Computed values

Formula	Case	Functional	Remark	Migration energy of the Ru interstitial or interstitialcy along [-101] [eV]	Migration energy of the Ru interstitial or interstitialcy along [1-21] [eV]
interphase-boundary diffusion of Ru along the coincidence-matched Cu(111)/Ti(0001) interface	domain matching at 4:3 surface unit cells, 30° twist, Ti carrying strains of -0.6% and -0.6%	DFT-r2SCAN	this method missed its lab check; an idealized interface; metastable, as the host can rebuild around the defect; the defect probably lies lower away from the interface	0.35	0.35